Calculated properties

When a neutral Zn-on-Te antisite (site 2 of 4) in HgZn5Te6 (R3) (24-atom cell) is calculated with r2SCAN+D3(BJ) (remark: doubtful: the moment doesn't fit the electron count, so bands are partly filled on this k-mesh), the net spin magnetic moment per cell is 0.667 μB and the largest single-site spin moment (m_max) is 0.116 μB. We ran HSE06+BSE on BaCa2MgSn2O8 (P-3, No. 147) and found that its 589 nm refractive index with excitonic contributions included is 2.037. We ran vdW-DF2 on the point defect Bi_Pt (site 4 of 4) in a sheet of Pt4S3Se5 (12.5% Bi doping) (remark: doubtful) and found that its workfunction is 5.22 eV. When Fe substituting for Ni (site 1 of 2) in Zr2Ni2P3 (P-1) (1 in 8) is calculated with r2SCAN meta-GGA, the electronic density of states near the Fermi level (within about 0.4 eV) is 0.466 states/eV per atom. When the point defect Ge_Ga in InGa2Al3P6 (P1, No. 1) (1 out of 6) is calculated with DFT (PBEsol), the substitutional energy is 1.50 eV. When Na2AgPbCl6 (R3, No. 146) is calculated with MS-PBEl, the electronic density of states near the Fermi level (within about 0.4 eV) is 0.273 states/eV per atom. We ran HSE06 hybrid DFT on Hf2ZrN (Pnna) and found that its electronic density of states near the Fermi level (within about 0.4 eV) is 0.397 states/eV per atom. When the neutral point defect V_Pd in HfPd2In (P4/mmm, No. 123) (32-site supercell) is calculated with r2SCAN meta-GGA, the electronic density of states near the Fermi level (within about 0.4 eV) is 0.471 states/eV per atom.